formula  symmetry  system  functional  result
InAl3As4  P-43m  Cr on In's site, an ordered alloy  r2SCAN  Q<sub>Bader</sub>(Cr), q = +1 1.05 e; Q<sub>Bader</sub>(Cr), q = 0 1.04 e; Q<sub>Bader</sub>(Cr), q = -1 0.95 e; Q<sub>Bader</sub>(Cr), q = -2 0.75 e
CN<sub>4</sub>Si<sub>2</sub>  Aea2  point defect Cr<sub>C</sub>  r2SCAN  Q<sub>Bader</sub>(Cr), q = +2 1.82 e; Q<sub>Bader</sub>(Cr), q = +1 1.75 e; Q<sub>Bader</sub>(Cr), q = 0 1.58 e; Q<sub>Bader</sub>(Cr), q = -2 1.53 e; Q<sub>Bader</sub>(Cr), q = -3 1.62 e